compound; space group; method; cell volume per atom [Å³ per atom]
trigonal Al₅InAs₆; P31m, No. 157; DFT-HSE06; 23.7